DFT results

Task: estimate the r2SCAN+rVV10 result for the ligand transfer F* + In(CH3)3 → CH3* + InF(CH3)2, which hands CH3 to a top Sc atom (originally bonded to 5 F) on ScF<sub>3</sub>(100), fivefold site (1.62 nm² supercell) (remark: the product has a lower form).
Answer: length of the new C-Sc bond in the product 2.17 Å